## GaP (F-43m) with 6.25% of the Ga atoms replaced by Cd (1.5×10²¹ cm⁻³), periodically doped with neutral impurities, r2SCAN cell parameters from before doping, excluding SOC
HSE06 on r2SCAN geometries results
remark: this method missed its lab check
hole effective mass from the plasma frequency: 0.493 m₀
intraband plasma frequency: 2.08 eV

## crystalline InAlP2 (P-4m2) with 3.4×10²⁰ cm⁻³ of Zn impurities at 3.12% Al-site occupancy, ordered alloy, neutral dopants in a periodic supercell, undoped r2SCAN lattice parameters, without SOC
LAK on r2SCAN geometries results
remark: the same calculation in HSE06 missed its lab check
hole effective mass from the plasma frequency: 0.645 m₀
intraband plasma frequency: 0.853 eV

## AlSb (F-43m) with 6.25% of the Al atoms replaced by Mg (1.1×10²¹ cm⁻³), ordered neutral dopants, r2SCAN+rVV10 lattice parameters of the pristine host, spin-orbit coupling neglected
TASK on r2SCAN geometries results
remark: the same calculation in HSE06 missed its lab check
hole effective mass from the plasma frequency: 0.465 m₀
intraband plasma frequency: 1.78 eV

## BP (F-43m) with 3.12% of the P atoms replaced by C (1.3×10²¹ cm⁻³), periodically doped with neutral impurities, r2SCAN cell parameters from before doping, excluding SOC
TASK on r2SCAN geometries results
remark: the same calculation in HSE06 missed its lab check
hole effective mass from the plasma frequency: 0.376 m₀
intraband plasma frequency: 2.21 eV